First-principles data

r²SCAN run on Cd2HgTe3 (space group P-4m2) finished: unit cell dimension a = 4.645 Å, unit-cell parameter c = 19.65 Å
HSE run on TaWN (space group P31m), (10-10) surface, 13.5 Å film (remark: doubtful: it includes the strain energy of another functional's geometry) finished: γ_surf = 2.76 J/m^2
GGA-PBEsol run on TaMoSi, (010)-oriented film, about 12 Å thick ({100} on the underlying tetragonal axes), with Nb for the outermost Ta finished: mean NN distance = 2.519 Å, distance between the outermost atomic planes = 10.52 Å, nearest-neighbour separation between a substitutional atom and the host film = 2.503 Å
HSE06+D3 run on Al2B4N5P (space group R3), free-standing 2D crystal, 2 layers finished: cleavage energy Ecl = 0.41 J/m^2
HSE run on CaZnPH(11-20) surface (space group R-3m), 6.0 Å film finished: calculated Eg^dir = 2.006 eV
r2SCAN+rVV10 run on dihafnium silicide (Hf2Si) (space group I4/mcm), iron at the hafnium position (Fe_Hf), 1 in 16 finished: substitution energy E_sub = 2.27 eV
HSE run on MgScNi(001) surface (space group Cmcm), 7.5 Å film (remark: doubtful: it includes the strain energy of another functional's geometry) finished: γ_surf = 1.31 J/m^2
r²SCAN run on Cs2SeS2 (space group Cmc21) finished: formation enthalpy = -1.00 eV atom⁻¹